Simulation summary

Q: What does r²SCAN+rVV10 give for a freestanding ZrO2 membrane with (111) faces and 5 cation layers, derived from the centrosymmetric Pbcn polymorph (indexed on a 5.0 × 5.6 × 5.2 Å cell, with 4 H2O taken up on each face per 48 Å² cell) (remark: not checked against measurements)?
A: The bulk energy difference ΔE, parent phase minus monoclinic (P21/c) phase is 142.5 meV per cation.

Task: estimate the rev-vdW-DF2//r²SCAN+rVV10 result for the reaction MoOF4 → MoF4* + O* at a full inhibitor layer of acetic acid (bound by AcOH → C2H3O2* + ½ H2; 7.4 per nm²) on clean (110) facet of W (1.48 nm² cell) (remark: not checked against measurements; the inhibitors move aside, over an unknown barrier).
Answer: ΔE_rxn (separated reactants → adsorbed products) -0.52 eV

Q: What does PBEsol + Kubo-Greenwood give for randomly placed Al atoms on Ta sites in TaN (space group Fm-3m) (12.0 per 100 lattice sites, or 24% of the Ta sites, atoms at rest, averaged over directions) (remark: not checked against measurements; the perfect host distorts too; part may come from the host's own distortion)?
A: The ρ0 is 126 μΩ-cm and the residual resistivity per unit defect concentration is 10 μΩ cm per % of sites.

Task: estimate the r²SCAN result for an O atom (bonded to 1 In and 2 Zn; to 2 In and 2 Zn without the defect; 3.02 Å from the defect) at interstitial H (charge -1; as H on metal; nearest metals Ga at 1.6 Å, Zn at 2.0 Å, Ga at 2.7 Å, Ga at 2.8 Å and Zn at 3.0 Å) in amorphous InGaZnO4 (cooled at 3 K/ps) (remark: not checked against measurements; a learned potential made the glass; usually not the lowest form at this charge; without the cell's charged background, about 0.2 eV higher per unit of positive charge; with the core hole its sign may differ).
Answer: initial-state ΔBE(O 1s) vs. the O mean in the defect-free film -0.43 eV and O 1s binding energy shift in the initial-state approximation, relative to the same atom without the defect -0.13 eV

Task: estimate the r²SCAN+rVV10 result for the reaction GeH4(g) → GeH3* + H* (dissociative adsorption; GeH3 goes to the Ge atom and H to the Si atom) at two neighbouring rebonded atoms at a step's foot (bare Si and bare Ge) on otherwise H-covered Si(001)-(2×1) with SB steps (rebonded) (4.73 nm² cell).
Answer: length of the newly formed Ge-Ge bond in the product 2.43 angstrom and H–Si distance for the bond formed in the reaction, in the product 1.49 angstrom

Task: estimate the B3LYP-D4/C-PCM result for the oxidation of the Si–Ge bond in the SiGe cluster model SiH(GeH3)2-GeH3 by HO2⁻ in water (3 further explicit waters, etchant at 1 mol/L, multistep oxidation) (remark: this method missed its lab check; ωB97M-V's barriers for Ge and SiGe are far above those from measured etch rates).
Answer: ΔG(lower → upper point) at T = 25 °C using the barrier-determining pair from ωB97M-V 59.9 kJ/mol

Q: What does rev-vdW-DF2 give for CH3C(CH2)CH3 adsorbed on Al-terminated γ-TiAl(110) (remark: this method missed its lab check)?
A: The adsorption energy E_ads (negative = bound) is -0.52 eV and the formation energy (reference species: CH4(g), H2(g)) is 2.77 eV.

Q: What does r²SCAN + defect scattering theory give for AuAl (space group P2_1/m) (cell with β = 92°) (remark: not checked against measurements; this defect holds the excess only above a site fraction of about 3e-05 at 400 °C)?
A: The residual resistivity per at.% of excess Al, dilute limit, Al antisites on the 2e Au site whose nearest neighbor is Al at 2.61 Å is 7.73 μΩ-cm.